| compound | space group | functional | remark | enthalpy of formation [eV/atom] |
|---|---|---|---|---|
| InAl3N2Sb2 | Cmm2 | DFT-r2SCAN | - | -0.39 |
| Cd6HgS7 | R3m | PET-OMAD-S+D3(BJ) (machine-learned potential) | - | -0.60 |
| ZnMn2TiO6 | R3 | DFT-PBEsol | - | -2.06 |
| Fe3Pt2Pd3 | R-3m, rhombohedral | DFT-HSE06 | not the ground state | -0.33 |